Simulation summary

transition-state theory on rev-vdW-DF2//r2SCAN+rVV10 run on hydroxylated monoclinic ZrO2 (-111) surface with a bridging OH density of 4.5 nm⁻², reaction [C2H5O]* + Hf(NMe2)4 → NMe2* + [C2H5O]Hf(NMe2)3 (Hf(NMe2)4 = tetrakis(dimethylamido)hafnium) at a full inhibitor layer of ethanol (bound by EtOH + OH* → C2H5O* + H2O; 4.5 per nm²), less one molecule per cell,, 1.33 nm² cell, gas at 10 Pa (remark: not checked against measurements; a higher saddle may lie on the way; no saddle was found; the products lie above the transition state; with estimated vibrations) finished: log10 of the net rate per site in s⁻¹, ignoring competing reactions (150 °C) = -19.0, log10 of the net rate per site in s⁻¹, ignoring competing reactions (250 °C) = -14.8, log10 of the net rate per site in s⁻¹, ignoring competing reactions (350 °C) = -11.9
r2SCAN+rVV10 run on SiMe3(OH) adsorbed on bare Co(0001), coverage 1.19 per nm², intact (remark: this method missed its lab check) finished: adsorption energy (negative if bound) = -0.86 eV
r2SCAN+rVV10 run on clean m-HfO2(-111), reaction Hf* + TaF5(g) → [1 Ta in Hf's place, with 1 F adsorbed]* + HfF4(g) at a top Hf atom (originally bonded to 6 O), 1.31 nm² cell (remark: not checked against measurements) finished: reaction energy of the conversion = -0.62 eV
HSE06 on r2SCAN+rVV10 geometries run on polar orthorhombic Hf0.5Zr0.5O2 (space group Pca2₁), clamped to the polar phase's (111) plane at +1% biaxial strain, in its own lowest orientation, one quasi-random Hf16Zr16O64 cell (remark: not checked against measurements) finished: highest filled level relative to the polar Pca21 film's (aligned at the anions) = 0.00 eV, lowest empty level relative to the polar Pca21 film's (aligned at the anions) = 0.00 eV
r2SCAN with spin–orbit coupling run on BaPtSn3 [I4mm], r2SCAN structure finished: product ρλ of resistivity and mean free path (constant mean free path, along a) = 22.3 ×10⁻¹⁶ Ω m², product ρλ of resistivity and mean free path (constant mean free path, along c) = 26.2 ×10⁻¹⁶ Ω m², product ρλ of resistivity and mean free path (constant mean free path, from the conductivity's mean over directions) = 23.4 ×10⁻¹⁶ Ω m²
r2SCAN+rVV10 run on zincblende Al0.67Sc0.33N with 16.7% Lu cation substitution, stress-free, one quasi-random Al24Sc16Lu8N48 cell (remark: not checked against measurements) finished: energy relative to the wurtzite phase = 153.7 meV per formula unit
rev-vdW-DF2 run on SiIN(C(CH3)(NCH(CH3)2))(CH(CH3)2) adsorbed on Ni-terminated δ-Ni2Si(100) (axes b < a < c) finished: net Bader charge on the adsorbate = 0.27 e, work function change on adsorption (one adsorbate per 1.57 nm²) = -1.05 eV, highest harmonic wavenumber of the adsorbate = 3146 cm-1
r²SCAN run on a-In–Ga–Zn–O with cation ratio In:Ga:Zn = 10:1:1, Zn atom (bonded to 4 O; 2.16 Å from the defect) at an O vacancy holding one H (charge +1; as H on metal; the missing O was bonded to 2 In, 1 Ga and 1 Zn; nearest metals In at 2.1 Å, Zn at 2.2 Å, In at 2.2 Å, Ga at 2.4 Å and In at 3.6 Å) (remark: not checked against measurements; a learned potential made the glass; without the cell's charged background, about 0.2 eV higher per unit of positive charge; with the core hole its sign may differ) finished: initial-state Zn 1s binding-energy shift (relative to its element's mean in the defect-free film) = 0.71 eV, initial-state Zn 1s binding-energy shift (relative to the same atom without the defect) = 0.68 eV
r2SCAN+rVV10 run on hydrogen-passivated (2×1) reconstruction of the silicon (001) surface, outside the reaction site, reaction Ge2H6(g) → GeH3* + GeH3* (dissociative adsorption; GeH3 goes to the Si atom and GeH3 to the Sb atom) at the two atoms of one dimer (bare Si and bare Sb), 2.36 nm² cell (remark: other bonds change too; the surface rearranged as it relaxed) finished: Ge-Si distance at the transition state (a bond that the reaction forms) = 2.56 Å, Ge-Sb distance at the transition state (a bond that the reaction forms) = 3.92 Å, Ge-Ge distance at the transition state (a bond that the reaction breaks) = 2.55 Å, lower bound on the transition state's imaginary frequency = 65 cm-1
r2SCAN+rVV10 run on GaAs(110), with one OH on each top Ga and one H on each top As, etch step *Ga + *AsH + HF(g) + HF(g) → *Ga-F + *AsH-H + HF(g) (HF splitting its H-F bond over Ga and AsH, with a second HF as the proton's relay), 1.35 nm² cell (remark: not checked against measurements; the surface is metastable, as it has a lower form) finished: activation barrier (from the adsorbed state) = 2.49 eV, transition-state energy (relative to the separated reactants) = 0.63 eV, reverse barrier (from an intermediate) = 0.97 eV
optB86b-vdW on r2SCAN geometries run on tantalum silicide (TaSi2) [P6222], Zn dissolved, rich limits set by the pure elements or spontaneous vacancies, ignoring other compounds (remark: not checked against measurements) finished: equilibrium activation energy of diffusion as an interstitial, from its most stable site (Ta-rich) = 4.68 eV, equilibrium activation energy of diffusion as an interstitial, from its most stable site (Si-rich) = 4.00 eV
r2SCAN+rVV10 run on AbA CaC AbA CaC AbA stacking polytype of 5-layer WSe2, sites lettered from the bottom, anions in capitals (remark: not checked against measurements) finished: mean electrostatic potential at layer 5's atoms minus layer 4's (from the bottom) = -53.6 mV, electron transfer upward from layer 4 to layer 5 = 1.51 ×10¹² cm⁻²
r2SCAN with HSE06 band edges run on 4H-SiC [P63mc], Mn_i center (remark: a lower state may be missing; such peaks were too low in GaN) finished: emission peak if radiative (electron capture at charge +2) = 1.86 eV
r2SCAN+rVV10 on r2SCAN geometries run on Ru [P63/mmc], cleavage fracture on (11-20) planes, cut between atomic planes 1.35 Å apart (remark: not checked against measurements; r2SCAN probably overstates the clean faces' magnetism) finished: relaxed work of separation (both faces together, in the 1×1 cell) = 7.96 J/m², rigid work of separation (both faces together, unrelaxed) = 8.15 J/m², peak traction (in rigid separation, estimated at r2SCAN's peak opening) = 47.6 GPa
GGA-PBEsol run on Hf0.5Zr0.5O2:Ce (Pca2₁, Ce on 6.25% of cation sites), (111) film at -3% biaxial strain, one quasi-random Hf15Zr15Ce2O64 cell (remark: not checked against measurements) finished: lattice constant a = 5.184 Å, lattice constant b = 5.019 Å, lattice constant c = 5.050 Å
r2SCAN+rVV10 run on Sb adatom on free-standing 1H-WSe2 monolayer with a WSe_3 vacancy cut from the upper face, one W removed with three of its Se neighbours, where it lands from above, in a periodic sheet of 77 atoms finished: highest filled level relative to the vacuum (on the atom's side) = -4.97 eV, lowest empty level relative to the vacuum (on the atom's side) = -4.58 eV